pristine Mo(110), reaction MoOF4 → MoOF3* + F* at a full inhibitor layer of aniline (bound by aniline → C6H6N* + ½ H2; 2.6 per nm²), 1.54 nm² cell | optB88-vdW//r2SCAN+rVV10 (remark: not checked against measurements; the inhibitors move aside, over an unknown barrier; the top may be a constrained point on the way into the layer) | transition-state energy referenced to the reactants at infinite separation: -0.48 eV
amorphous In-Ga-Zn oxide (In:Ga:Zn = 3:1:2), In atom (neighbours O at 2.04, 2.05, 2.14 and 2.18 Å; nearest metal Ga at 3.06 Å; 3.31 Å from the defect) at an O vacancy (charge +2; the missing O was bonded to 2 In and 1 Ga; nearest metals Ga at 2.4 Å, In at 2.6 Å, Ga at 3.2 Å, In at 3.3 Å and Zn at 3.4 Å) | r2SCAN ΔSCF (remark: not checked against measurements; a learned potential made the glass; without the cell's charged background, about 0.2 eV higher per unit of positive charge) | In 3d BE shift vs. mean In BE of the defect-free film: 0.53 eV
interstitial O2 in amorphous InGaZnO_x (In:Ga:Zn = 4:2:3), mean over sites beside voids | r2SCAN (remark: a learned potential made the glass; not checked against measurements, and a related check on crystals missed) | Ec − ε(-/2-): 0.13 eV | Ec − ε(0/2-): 0.34 eV | Ec − ε(0/-): 0.53 eV
amorphous Al2O3 with 7.2 OH per nm², reaction [C6H6N]* + W(CO)6 → [C6H6N]W(CO)5* + CO at a full inhibitor layer of aniline (bound by aniline + OH* → C6H6N* + H2O; 4.5 per nm²), 1.11 nm² cell, gas at 10 Pa | transition-state theory on rev-vdW-DF2//r2SCAN+rVV10 (remark: not checked against measurements; a structure isn't fully relaxed; from a constrained structure, not a true saddle; one patch of a glass that a learned potential made; the final products' energy is unknown; the slab has a lower form; with estimated vibrations) | log10(net TOF / s⁻¹) at 150 °C, without competing reactions: -58.0 | log10(net TOF / s⁻¹) at 250 °C, without competing reactions: -47.0 | log10(net TOF / s⁻¹) at 350 °C, without competing reactions: -39.5
zinc-blende gallium(III) arsenide (F-43m), Hf incorporated on the Ga sublattice, charge +1, no free-carrier scattering, 1e20 defects/cm³, 300 K, relaxation-time approximation | r2SCAN + T-matrix and Boltzmann transport (remark: this method missed its lab check on dopants that give free carriers; the defect's scattering is probably a little low) | ν at 50% cumulative κL: 1.5 THz | phonon mean free path (MFP) at which cumulative κ reaches 50% of the total: 110 nm
wurtzite aluminium nitride (P6_3mc), W at an interstitial site, in the growth that favours it most, with chemical potentials relative to the elements of 0 eV for W | r2SCAN with HSE06 band edges (remark: a lower state may be missing; not checked against measurements) | formation energy (charge +1, Fermi level at VBM): 7.93 eV | formation energy (charge 0, Fermi level at VBM): 11.84 eV
reaction Ir(EtCp)* → Ir(cyclo[C(CHCH3)CHCHCHCH])* + H* on Ir(211) | harmonic transition-state theory on rev-vdW-DF2 (remark: this method missed its lab check on barriers) | log10 kf(200 °C) in s⁻¹: 8.2 | log10 kf(300 °C) in s⁻¹: 9.0 | log10 kf(400 °C) in s⁻¹: 9.6 | log₁₀(k_−1/s⁻¹), reverse step, per site with θ = 1 for each reacting adsorbate, T = 300 °C: 0.6
strained Si(001)-2x1:H (−3.0% in-plane, negative for compression), reaction H(g) + H* → H2(g) (abstraction by a radical) at a surface Si atom, 2.22 nm² cell | HSE06-D3(BJ)//r2SCAN+rVV10 with a ωB97M-V cluster correction (remark: not checked against measurements) | net reaction energy including product desorption, from separated reactants to separated products: -1.03 eV | reaction energy from separated reactants to adsorbed products, before desorption: -1.09 eV | E_des of the gaseous product: 0.06 eV
NH3 on Co(0001) | detailed balance with unit sticking on r2SCAN+rVV10//rev-vdW-DF2 (remark: the same calculation in rev-vdW-DF2 missed its lab check on binding energies) | log10 of the desorption rate constant in s⁻¹ at 200 °C: 6.0 | log10 of the desorption rate constant in s⁻¹ at 300 °C: 7.6 | log10 of the desorption rate constant in s⁻¹ at 400 °C: 8.7
beta-gallia, W incorporated on the Ga sublattice, octahedral Ga site, charge +3, no free-carrier scattering, 1e20 defects/cm³, averaged over directions | PBEsol (partly with r2SCAN force constants) + T-matrix and Boltzmann transport (remark: the same calculation in r2SCAN missed its lab check on dopants that give free carriers; the defect's scattering is probably a little low; the change in the bonds probably reaches beyond the atoms calculated) | lattice thermal conductivity κL at 200 K: 13.6 W m⁻¹ K⁻¹ | lattice thermal conductivity κL at 400 K: 8.03 W m⁻¹ K⁻¹ | lattice thermal conductivity κL at 600 K: 5.86 W m⁻¹ K⁻¹
a-InGaZnO4 (cooling rate 270 K/ps), Ga atom (with a share of the trapped electrons; neighbours O at 1.91, 1.92 and 1.95 Å; nearest metal Ga at 2.54 Å; 4.11 Å from the defect) at an O vacancy holding one H (charge -1; as H on metal; the missing O was bonded to 1 In, 1 Ga and 2 Zn; nearest metals Ga at 1.9 Å, In at 2.2 Å, Zn at 2.2 Å, Zn at 2.7 Å and Zn at 3.6 Å) | r2SCAN ΔSCF (remark: not checked against measurements; a learned potential made the glass; it may ionize in a larger cell; metals trap two of the electrons, and in HSE06 such forms are almost never as stable as charge +1; without the cell's charged background, about 0.2 eV higher per unit of positive charge) | Ga 2p BE shift vs. mean Ga BE of the defect-free film: -0.95 eV
CaSn (Cmcm), r2SCAN structure, axes c < a < b | r2SCAN | ρλ along the a axis at constant λ: 30.6 ×10⁻¹⁶ Ω m² | b-axis ρ₀λ figure of merit in the constant-mean-free-path approximation: 47.0 ×10⁻¹⁶ Ω m² | (ρ₀λ)_c, constant mean free path: 24.6 ×10⁻¹⁶ Ω m² | resistivity × mean free path (constant MFP, based on direction-averaged conductivity): 31.7 ×10⁻¹⁶ Ω m²
one additional Cl atom incorporated in an amorphous Ta36Si14N50 matrix, in one cell, at the most stable site, with nearby atoms Ta 2.49, Si 2.63, N 2.67, N 2.73, N 2.74, N 2.78, Ta 2.79, N 2.83, N 2.84, Ta 2.84 Å away, without zero-point energy | r2SCAN (remark: not checked against measurements; the glass itself settled at a site, which makes this unsure; a learned potential made the glass) | incorporation energy per atom at the most stable site (Cl2 gas reference): -0.30 eV
the gas-phase dissociation InMe3(thf) → InMe3 + THF, thf: tetrahydrofuran | r2SCAN-D4//ωB97X-D3(BJ) (remark: not checked against measurements) | 0 K bond dissociation energy: 0.59 eV
pristine Ru(0001), inhibitor layer of butanethiol (bound by BuSH → C4H9S* + ½ H2), 1.57 nm² cell | RPBE//r2SCAN+rVV10 (remark: r2SCAN+rVV10 missed its lab check on layers' densities and losses) | coverage at saturation, defined by site exhaustion or by further molecules gaining over 2.0 eV less than the first: 5.7 molecules per nm²
gas-phase ion-pair formation e⁻ + SnEt2 → SnEt⁺ + C2H5⁻ + e⁻ | PBE0-D3(BJ)//ωB97X-D3(BJ) (remark: not checked against measurements) | thermochemical threshold at 0 K: 9.17 eV
free-standing (112)-oriented anatase TiO2 film (I41/amd, 6 cation layers thick), with 3 H2O taken up on each face per 29 Å² cell | one-shot HSE06 on r2SCAN+rVV10 orbitals and geometries (remark: not checked against measurements; some molecules are loosely bound and turn easily; sensitive to the arrangement of H; one-shot gaps come out too wide in this compound; the k-mesh can miss a band edge) | electron affinity measured from the bulk EC to the mean of the two surface vacuum levels: 3.71 eV
4H-carborundum, Ge incorporated on the C sublattice, 4H polytype, hexagonal (h) C site, neutral, 1e20 defects/cm³, averaged over directions | HSE06 (partly with r2SCAN force constants) + T-matrix and Boltzmann transport (remark: the same calculation in r2SCAN missed its lab check) | lattice thermal conductivity at room temperature with defect scattering from the mass difference only: 213 W m⁻¹ K⁻¹ | phonon thermal conductivity at room temperature with defect-induced force-constant changes but no mass difference: 326 W m⁻¹ K⁻¹
gaseous Cu(NEtMe) | PBE0-D3(BJ) | molecular dipole moment: 2.21 D | E_HOMO: -5.17 eV | calculated frontier orbital energy gap: 3.01 eV | ZPE correction to the electronic energy: 286.0 kJ mol⁻¹ | S⦵(298 K): 350 J/(mol K) | harmonic wavenumber of the strongest infrared band: 2937 cm^-1
clean Si-Co-Si trilayer-terminated CoSi2(111), C atom (bonded to 3 H and Si; one of 3 alike) of intact adsorbed SiMe3(OMe), coverage 0.91 per nm² | RPBE ΔSCF on r2SCAN+rVV10 geometries (remark: not checked against measurements; the hole is probably overscreened in this small cell) | core-level C 1s binding-energy shift (relative to C bonded to 3 H and Si in gaseous SiMe3(OMe), after adding the adsorbate-free surface's work function): -0.26 eV
ALD surface step TiF2* + H* → TiF* + HF* on the Al-terminated γ-TiAl(110) slab | optB88-vdW//rev-vdW-DF2 (remark: the same calculation in rev-vdW-DF2 missed its lab check; the saddle is only one stage's, and another may be higher; DFT didn't follow the whole path) | E_act vs. separately adsorbed reactants: 2.84 eV
Ge(111) with a single fluorine atom chemisorbed on each first-layer germanium atom, etch step (*Ge)3GeF + HF(g) → (*Ge)2GeF2 + *GeH (HF breaking the Ge-Ge back bond), 1.25 nm² cell | HSE06-D3(BJ)//r2SCAN+rVV10 with a ωB97M-V cluster correction (remark: r2SCAN+rVV10 missed its lab check on barriers) | activation energy from the adsorbed state: 2.11 eV | activation energy of the reverse reaction: 1.22 eV | overall reaction barrier, taken as the greatest climb from any state to one after it: 2.11 eV
the reaction CF2CCHC(CF2)O* → CFCCHC(CF2)O* + F* on Al-terminated θ-CuAl2(001) | RPBE//rev-vdW-DF2 | activation energy from the adsorbed reactant: 0.17 eV
HfSiO4 (I41/amd), P on Si's site, charge 0, spin 1/2, about C2 symmetry, nucleus: Hf with 8 O at 2.11 to 2.27 Å, 3.5 Å from the atom with the most spin, mean of 2 alike | HSE06 (remark: this charge is never the stable one; the isotropic part lacks core polarization) | ¹⁷⁷Hf A-tensor eigenvalue of smallest magnitude: -5.93 MHz | principal component of A(¹⁷⁷Hf) with the second-largest magnitude: -6.87 MHz | hafnium-177 hyperfine interaction tensor eigenvalue farthest from zero: -6.88 MHz
Re(0001) with 5.7 Cl per nm² on its terrace, etch step *ReCl4 + *Cl → ReCl5(g) (the Re is an adatom, and takes Cl from the terrace), 1.05 nm² cell | RPBE//r2SCAN+rVV10 (remark: not checked against measurements; a structure isn't fully relaxed; the open-shell product is less sure) | desorption energy (E_des) of the gas-phase product: 1.38 eV | energy to desorb the gaseous product from its lowest-energy adsorbed form found: 1.69 eV
gas-phase dissociation SnHEt2⁺ → SnEt2 + H⁺ | ωB97M-V//ωB97X-D3(BJ) (remark: not checked against measurements) | E_diss at 0 K: 8.96 eV
5-layer stack of WSe2 in AbA CaC BcB AbA BaB stacking, sites lettered from the bottom, anions in capitals | optB86b-vdW (remark: not checked against measurements) | calculated bandgap: 1.04 eV
the gas-phase dissociative electron attachment e⁻ + HfHCl3 → HfHCl2⁻ + Cl | B2GP-PLYP-D3(BJ)//ωB97X-D3(BJ) (remark: not checked against measurements) | thermochemical threshold at 0 K: 4.37 eV
the gas-phase dissociative electron attachment e⁻ + Al(NMe2)3 → Al(NMe2)2 + NMe2⁻ | B2GP-PLYP-D3(BJ)//ωB97X-D3(BJ) (remark: not checked against measurements) | thermochemical threshold at 0 K: 3.51 eV
low-quartz SiO2 (0001) surface capped with F at 9.7 atoms per nm², etch step (*O)SiF3 + CF2(g) → SiF3-CF2-*O (CF2 inserting into the Si-O back bond; once the site has reacted with 1 HF), 1.44 nm² cell | r2SCAN+rVV10 (remark: one edge is a state of the slab's back) | slab valence band maximum (VBM) including surface states, relative to vacuum, before reaction: -9.24 eV | lowest unoccupied orbital energy of the initial slab on the absolute vacuum scale: -2.67 eV
HF adsorbed on bare diamond(100), with symmetric dimers (2×1), coverage 0.99 per nm², intact | r2SCAN+rVV10 (remark: a lower magnetic state wasn't used) | closest nonbonded contact between adsorbate H and surface C: 2.09 Å | largest F-H bond length change upon adsorption: 0.013 Å
β-Si3N4 (P63/m), interstitial Rh, in its lowest form at each charge | r2SCAN (remark: not checked against measurements) | ε(+/0) − Ev: 2.52 eV | d(ET − EV)/dp, +1/0 level: 1 meV/GPa | pressure coefficient of EC − ε(+1/0): 13 meV/GPa